compound & symmetry & system & functional & remark & result \\
\hline
WVTiSi6 & Fmm2 & - & PBEsol & - & B_0 187 GPa \\
Hg7S2Se3Te2 & R3m & - & Stillinger-Weber (force field) & without LO-TO splitting & highest phonon wavenumber at q = 0 (without LO–TO splitting) 330 cm-1 \\
AuRhLa2C & P4/mmm & - & vdW-DF2 & - & volume per atom 24.1 A^3/atom \\
BaLaPd2 & P4/mmm & - & PET-MAD-S 1.6 (machine-learned potential) & without LO-TO splitting & highest phonon wavenumber at q = 0 (without LO–TO splitting) 130 cm-1 \\
Hf3S4Te2 & C2/m & -1% isotropic strain within the (100) plane & rVV10 & - & calculated VBM–CBM gap 0.00 eV \\
W3Ta2Ti & P2/m & - & r2SCAN & - & electron-phonon mass enhancement parameter λ 0.478; conduction-electron mean free path at 300 K 6.611 nm \\
HgAuAgSiSeTe3 & P1 & - & HSE06 & - & average electron effective mass 0.12 m0 \\
In5As2Sb3 & R3m & - & PET-OMAD-S (machine-learned potential) & - & modulus of rigidity (Hill average) 21.12 GPa; Hill Young's modulus E_H 54.85 GPa; c11 77.83 GPa; c12 31.00 GPa; c13 26.84 GPa; c33 83.54 GPa \\
MgAg2SnTe4 & I-4 & +2.4% uniaxial strain along [100], other dimensions held & r2SCAN & - & energy relative to the unstrained structure 2.975 meV atom⁻¹; σ (uniaxial, tension positive) 1.166 GPa \\
CuPtLa2 & Amm2 & -3.6% isotropic strain within the (100) plane & mBEEF & - & volume per atom 24.0 A^3/atom \\
YAg2Zn2 & I4/mmm & - & SevenNet-l3i5 (machine-learned potential) & - & lowest zone-center optical phonon frequency (negative if imaginary) 80.14 cm-1 \\
CuNiRhHf & Pmmm & +1.6% isotropic strain within the (001) plane & GAM & doubtful & energy relative to the unstrained structure 5.272 meV atom⁻¹ \\